Pd3Ni2Sb2 (Ibam)
functional: DFT-PBE
calculated gap between occupied and unoccupied bands at the sampled k-points (may overestimate the band gap, reported as 0 below 0.1 eV): 0.00 eV

K3FeSi2O7 (P63/mmc)
functional: PBE+U
calculated gap between occupied and unoccupied bands at the sampled k-points (may overestimate the band gap, reported as 0 below 0.1 eV): 2.10 eV

Ca2CoNi6P4 (Pmn2_1)
functional: DFT-PBE
calculated gap between occupied and unoccupied bands at the sampled k-points (may overestimate the band gap, reported as 0 below 0.1 eV): 0.00 eV

AgFeSbO4 (P4_322)
functional: PBE+U
calculated gap between occupied and unoccupied bands at the sampled k-points (may overestimate the band gap, reported as 0 below 0.1 eV): 0.10 eV

TmFe6Si6 (Cmcm)
functional: DFT-PBE
remark: 4f levels left out
calculated gap between occupied and unoccupied bands at the sampled k-points (may overestimate the band gap, reported as 0 below 0.1 eV): 0.00 eV

Ag3MnI6O18 (P-1)
functional: PBE+U
calculated gap between occupied and unoccupied bands at the sampled k-points (may overestimate the band gap, reported as 0 below 0.1 eV): 0.78 eV

Sr4LaMn5O15 (C2/m)
functional: PBE+U
calculated gap between occupied and unoccupied bands at the sampled k-points (may overestimate the band gap, reported as 0 below 0.1 eV): 0.00 eV

Ba3Cr2O5F2 (I4/mmm)
functional: DFT-r2SCAN
calculated gap between occupied and unoccupied bands at the sampled k-points (may overestimate the band gap, reported as 0 below 0.1 eV): 1.89 eV

Mn2CoF9 (P-3m1)
functional: PBE+U
calculated gap between occupied and unoccupied bands at the sampled k-points (may overestimate the band gap, reported as 0 below 0.1 eV): 0.00 eV

Ni2Ga4O9 (Pbam)
functional: PBE+U
calculated gap between occupied and unoccupied bands at the sampled k-points (may overestimate the band gap, reported as 0 below 0.1 eV): 0.00 eV

HoTiFe8Co3 (Imm2)
functional: DFT-PBE
remark: 4f levels left out
calculated gap between occupied and unoccupied bands at the sampled k-points (may overestimate the band gap, reported as 0 below 0.1 eV): 0.00 eV

La3Ga5MnO14 (P321)
functional: DFT-r2SCAN
calculated gap between occupied and unoccupied bands at the sampled k-points (may overestimate the band gap, reported as 0 below 0.1 eV): 2.48 eV